First-principles data

At the MACE-MPA-0 (machine-learned potential) level, Sc3Se2S2 in C2/m (+3% biaxial strain in the (001) plane) shows an energy relative to the unstrained cell of 15.25 meV/atom and a mean in-plane stress, positive in tension of 3.560 GPa.
According to MACE-MPA-0+D3(BJ) (machine-learned potential), In₂Al₅As₆Sb in R3m (-2.25% biaxial strain parallel to (0001), zero out-of-plane strain) has an energy relative to the unstrained cell of 14.00 meV/atom and a mean in-plane stress, positive in tension of -4.223 GPa.